Simulation summary

At the SevenNet-0 (machine-learned potential) level, monoclinic Mg10GaBi (space group C2, no. 5) shows a lowest ω_opt(Γ) (< 0 if imaginary) of 41.58 cm-1.
According to MACE-MPA-0 (machine-learned potential), CoNiCuAl (space group P4mm) (remark: without LO-TO splitting) has a top zone-centre optical mode of 296 cm-1.
According to MACE-MPA-0+D3(BJ) (machine-learned potential), cubic LiBaTiNbO6 (space group F-43m, no. 216) (remark: without LO-TO splitting) has a top zone-centre optical mode of 843 cm-1.
At the EAM (force field) level, MoAg (space group P21/m) (remark: doubtful; without LO-TO splitting) shows a top zone-centre optical mode of 190 cm-1.
According to DFT-PBEsol, ScZnInO4 (space group R3m) (+1% biaxial strain in the (0001) plane) has a theoretical VBM–CBM gap of 1.75 eV.
According to DFT-PBEsol, orthorhombic Nb2Ta2CN3 (space group Cmmm, no. 65) has a density ρ of 11.72 g/cm3, a mean nearest-neighbour (NN) spacing of 2.173 Å, an a-axis length of 6.238 Å, a lattice parameter b of 8.794 Å, a unit-cell edge length c of 3.108 Å and a mean Ta-site bond distance (CN = 6) of 2.201 Å.
According to rev-vdW-DF2, orthorhombic InB3N2As2 (space group Pmm2, no. 25) (at 4 GPa) has an atomic volume of 13.6 Å3/atom.
In experiments on TlPbI3 (Cmcm) at ambient pressure, the band gap is 2.3 eV. According to DFT-HSE06, cubic thallium lead triiodide (TlPbI3) (space group Pm-3m, no. 221) (at 4 GPa) has a theoretical E_g^dir of 1.307 eV.
According to DFT-HSE06, a sheet of ordered W0.5Mo0.5S2 has a conduction band minimum below the vacuum level of 3.85 eV.
At the DFT-PBEsol level, cubic tungstia (-3% uniaxial strain along [110]) shows an E_strained − E_unstrained of 9.108 meV per atom and an axial stress under uniaxial loading (tensile positive) of -6.979 GPa.
According to PET-OMAD-S (machine-learned potential), Zn4S3Se (space group P3m1) (remark: without LO-TO splitting) has a top zone-centre optical mode of 333 cm-1.
At the DFT-PBEsol level, monoclinic NaSb (space group P21/c, no. 14) (-2.4% biaxial strain in the (100) plane) shows an effective mass of electrons of 0.25 m_0.
According to DFT-PBE, NiCuCd4 (space group P6222) has a net magnetization of 0.00 μB/atom.
According to PET-OMat-S (machine-learned potential), monoclinic In4Al2P3N3 (space group Cm, no. 8) has an atomic volume of 18.6 Å3/atom.
At the DFT-PBE level, a sheet of chromium ditelluride (CrTe2) (+2% uniaxial strain in its plane, at right angles to a shortest lattice vector) shows a WF of 5.10 eV.
According to DFT-PBE, In5AlN4P2 (space group Cm) (remark: doubtful) has a Debye temperature from elastic constants of 358.0 K.
In experiments on PdMn (P4/mmm), the ordered moment is 4.4 μB (for Mn, neutron diffraction). According to DFT-PBE, B2 PdMn (space group Pm-3m) (remark: not the ground state) has a density of states within about 0.2 eV of the Fermi energy of 0.547 states/eV per atom, an average Fermi velocity of 6.066 10⁵ m/s, a near-E_F spin polarization of -42.74 % and a maximum atom-resolved spin moment of 3.965 μ_B.
According to DFT-r2SCAN, rhombohedral lithium bismuthate (LiBiO3) (space group R-3c, no. 167) (on the lattice of LiNbO3) has a mean nearest-neighbour (NN) spacing of 1.841 Å and a mean Bi-site bond distance (CN = 6) of 2.046 Å.
At the PBE+D3(BJ) level, orthorhombic SiPI (space group Ima2, no. 46) shows an atomic volume of 28.9 Å3/atom.
According to rev-vdW-DF2, orthorhombic ordered W0.25Mo0.75Te2 (space group Imm2, no. 44) (+2% biaxial strain in the (010) plane) has a directionally averaged hole effective mass (harmonic mean) of 1.251 m_0, an E_strained − E_unstrained of 8.996 meV per atom and a mean in-plane normal stress in the tension-positive convention of 2.833 GPa.
According to PBE+D3(BJ), monoclinic NbPtS2Se2 (space group P2/m, no. 10) (on the lattice of VPtS2Se2) has a mean nearest-neighbour (NN) spacing of 2.464 Å and a mean Nb-site bond distance (CN = 6) of 2.494 Å.
According to PBE+D3, trigonal Al3NPAs (space group P3m1, no. 156) (+1.5% uniaxial strain along [0001], other dimensions held) has an E_strained − E_unstrained of 2.432 meV per atom and an axial stress under uniaxial loading (tensile positive) of 3.124 GPa.
Experiment gives GeS2 (phase not stated) a formation enthalpy of -125.4 kJ/mol, or -0.4332 eV/atom (298 K). According to RPBE+D3, tetragonal germanium disulphide (space group I-42d, no. 122) has a ΔH_f of -0.40 eV/atom.
According to MACE-MPA-0 (machine-learned potential), NiCoAl (space group F-43m) has a lowest ω_opt(Γ) (< 0 if imaginary) of 190.8 cm-1.